First-principles data

DFT-PBEsol predicts that FrRbAg2Te2 (P-3m1) has a lowest optical phonon at the zone centre (negative if imaginary) of 34.74 cm⁻¹.
PBEsol+D3 predicts that rhombohedral SrAsH (R3m) has a bulk modulus of 40 GPa.
DFT-r2SCAN predicts that cubic Li3Tl (Fm-3m) (under 4.5 GPa) (remark: without LO-TO splitting) has a highest zone-center phonon of 402 cm-1.
DFT-r2SCAN gives Cu6InSn (Fm-3m) (on the lattice of Ag6InSn) a density of states within about 0.2 eV of the Fermi level of 0.360 states/eV per atom.
PET-OMat-S (machine-learned potential) gives L21 TiCo2Ge (biaxially strained by +1% in the (110) plane) an energy relative to the unstrained cell of 2.481 meV/atom and a mean in-plane stress, positive in tension of 3.114 GPa.
DFT (LDA) gives tetragonal SrBe2N2 (I4/mcm) (keeping the BaBe2N2 lattice) a calculated band gap of 1.01 eV.
PBE0-1/3 predicts that cubic VRhGe (F-43m) has a calculated band gap of 2.67 eV.
mBEEF predicts that hexagonal Ti2AlO (P6_3/mmc) has a calculated band gap of 0.00 eV.
BLYP predicts that tetragonal AgInSn2 (P4/mmm) has a volume of 28.0 Å³/atom.
DFT-r2SCAN predicts that Al5P2Sb3 (I-4m2) has a lattice constant a of 4.166 Å, a lattice constant c of 29.47 Å, a density of 3.649 g/cm³ and a mean distance to the nearest neighbour of 2.518 Å.
DFT-r2SCAN gives tetragonal Sc3Zr (P4/mmm) an elastic Debye temperature of 304.2 K.
DFT-HSE06 gives monoclinic La3Y3Bi3Te2Se (Cm) (under 1 GPa) a calculated band gap of 0.00 eV.